First-principles data

G-phase Al<sub>12</sub>Mn, Tl-for-Al substitution, with 8.33% thallium | PBEsol+DMFT | largest lasting moment of a d shell in the paramagnet 0.322 μB | largest instantaneous moment of a d shell 2.000 μB
Rh<sub>2</sub>Ta(001) [Pnma], t<sub>film</sub> = 16.5 Å | DFT-HSE06 | work function 4.3 eV
Au<sub>10</sub>SrZn<sub>2</sub> [P-1], neutral Au vacancy defect (14-fold site), 26-atom supercell | HSE12s | density of states within about 0.4 eV of the Fermi level 0.246 states/eV per atom
Al<sub>3</sub>CoRu<sub>2</sub> [P-3m1] | DFT-r2SCAN | density of states within about 0.4 eV of the Fermi level 0.667 states/eV per atom
Fe2CoPd [P4/mmm], Pt substituting for Pd (site 1 of 2), 8.33% Pt | DFT-PBEsol | lattice constant a 2.714 Å | lattice constant c 19.75 Å | mean distance from the doped site to its 12 nearest neighbours 2.667 Å | change in volume per atom 0.004 %
U2CrN3 [Immm], S substituting for N (next to 2 Cr), 16.7% S | DFT-PBEsol | lattice constant a 3.314 Å | lattice constant b 3.837 Å | lattice constant c 12.34 Å | mean distance from the doped site to its 2 nearest neighbours 2.077 Å | change in volume per atom 8.350 %
B-Nb<sub>2</sub>O<sub>5</sub> [C2/c], Ge-for-Nb substitution, site fraction 1/8 | DFT-HSE06 | lattice constant a 12.74 Å | lattice constant b 4.861 Å | lattice constant c 5.515 Å | mean distance from the doped site to its 6 nearest neighbours 1.901 Å | change in volume per atom -1.454 %
As<sub>3</sub>K<sub>2</sub> [Fmmm], neutral K vacancy defect (10-fold site), 30-atom host supercell, K-rich regime | r²SCAN+D4 | formation energy 2.3 eV